[GW (G₀W₀@PBE)] cubic LaAlO₃ (Pm3̄m): computed energy band gap = 4.68 eV; vs measured: LaAlO3 (perovskite): band gap 5.6 eV (d-state bandgap)
[SevenNet-0 (machine-learned potential)] hexagonal Rh₆PbGe (P6̄m2), +2.4% equibiaxial strain in (0001): volume per atom = 15.7 Å³ per atom